| formula | space group | method | remark | E_f [eV atom⁻¹] | measured |
|---|---|---|---|---|---|
| Rb2MgO2 | Ibam | SevenNet-0 (machine-learned potential) | - | -1.66 | - |
| Au1 In4 Pd1 | #123 | PET-OMat-S (machine-learned potential) | - | -0.34 | - |
| As2SO6 | C2/c | HSE06 | doubtful: it includes the strain energy of another functional's geometry | -1.19 | As2SO6 (phase not stated): formation enthalpy -1194.3 kJ/mol (298.15 K) |
| Ca2CrSbO6 | C2/m | PBEsol | - | -2.32 | - |